clean Mo(110) compared with amorphous SiO₂ with an OH density of 4.1 nm⁻², initial uptake of tricarbonyl(trimethylenemethane)ruthenium after the inhibitor 3-hexyne (100 Pa; a full layer wherever it stays), gas-phase precursor at a pressure of 10 Pa
functional: transition-state theory on r2SCAN+rVV10 (no better than guessing on published processes)
remark: this method missed its lab check on sticking probabilities; first steps on ideal surfaces, not a film's selectivity; one patch of a glass that a learned potential made; the limits are for a further step that takes 1 s or no time; the reference surface relaxed to a lower form; the slab has a lower form; this approach missed its lab check on selectivity; uptake on Mo(110) is rough
lower bound on log10 of the ratio of uptake rates, Mo(110) to SiO₂, at 250 °C: -11.7
lower bound on log10 of the ratio of uptake rates, Mo(110) to SiO₂, at 350 °C: -10.0
upper limit of the common logarithm of the uptake rate on Mo(110) divided by that on SiO₂, 250 °C: -10.2
upper limit of the common logarithm of the uptake rate on Mo(110) divided by that on SiO₂, 350 °C: -6.7